Computed values

We ran optB88-vdW//rev-vdW-DF2 on the reaction Mo((CH3)3CN)2(CH3NCH2)(N(CH3)2)* → Mo((CH3)3CN)2(N(CH3)2)* + CH3NCH2* on Si-terminated hexagonal MoSi2(10-11) (remark: this method puts whole depositions too far uphill) and found that its ΔE of reaction with adsorbates at infinite separation is -1.21 eV.

We ran DFT-LDA on HfO$_2$:Ce (Pca2₁, Ce on 12.5% of cation sites) (fully relaxed (zero stress), one Hf$_{28}$Ce$_4$O$_{64}$ SQS realization, single ferroelectric domain, Voigt axes 1 ∥ long lattice vector and 3 ∥ P counted from fluorite) (remark: not checked against measurements) and found that its elastic modulus C11 is 396 GPa, its elastic modulus C22 is 401 GPa, its elastic modulus C33 is 391 GPa, its elastic modulus C23 is 147 GPa, its elastic modulus C13 is 140 GPa and its elastic modulus C12 is 167 GPa.

When NH$_3$* dissociation to NH$_2$* + H* on N(CH$_3$)$_2$/Mo(110) with 2.7 N(CH$_3$)$_2$ species/nm² (slab area 1.12 × 10⁻¹⁴ cm² per cell) is calculated with r2SCAN+rVV10//rev-vdW-DF2 (remark: not checked against measurements), the ΔE of reaction with adsorbates at infinite separation is -1.20 eV.

When W in place of one Al atom in the top plane of the Al-terminated γ-TiAl(110) surface (indices of the four-atom cell) is calculated with rev-vdW-DF2 (remark: this method missed its lab check on pure metals), the substitution energy E$_{sub}$ (W on the Al site, elemental solid reference states) is 2.05 eV and the segregation energy relative to the equivalent site 5.5 Å below the surface (negative if this site is favored) is 1.14 eV.

We ran RPBE//r2SCAN+rVV10 on the reaction Ge2H6(g) → GeH3* + GeH3* (dissociative adsorption) at the two atoms of one dimer (bare Si and bare Si) on otherwise H-covered Si(001)-2×1, with one Sn atom just under the site (2.36 nm² cell) (remark: not checked against measurements) and found that its precursor-state adsorption energy before reaction (negative = bound) is 0.20 eV and its reaction energy relative to the separated reactants is -1.79 eV.

We ran rev-vdW-DF2//r2SCAN+rVV10 on the ligand transfer F* + Si(CH3)4 → CH3* + SiF(CH3)3, which hands CH3 to a top In atom (originally bonded to 6 F) on InF$_3$(01$\bar{1}$2) (periodic surface cell, 1.17 nm² in area) (remark: r2SCAN+rVV10 missed its lab check on barriers; a lower path may exist) and found that its activation energy from the adsorbed state is 0.75 eV, its E$_{TS}$ − E$_{separated}$ reactants is 0.42 eV, its energy barrier of the back reaction from the adsorbed products is 1.51 eV and its overall energy barrier, desorption included (largest energy rise from any state to any later state) is 0.85 eV.

When dissociative electron capture by WCl$_3$(NH$_2$) in the gas phase giving WCl$_3$ + NH$_2$⁻ is calculated with CCSD(T)//ωB97X-D3(BJ) (remark: not checked against measurements), the reaction threshold energy from thermochemistry at 0 K is 2.82 eV.

We ran scalar-relativistic ωB97M-V on a pair of neutral Tc and Te atoms in vacuum (head-on impact, CM-frame energies, lowest electronic state obtained) (remark: not checked against measurements) and found that its internuclear separation at closest approach for E = 1 eV is 1.972 Å, its internuclear separation at closest approach for E = 3 eV is 1.893 Å, its internuclear separation at closest approach for E = 10 eV is 1.727 Å, its internuclear separation at closest approach for E = 30 eV is 1.512 Å, its internuclear separation at closest approach for E = 100 eV is 1.230 Å and its internuclear separation at closest approach for E = 300 eV is 0.965 Å.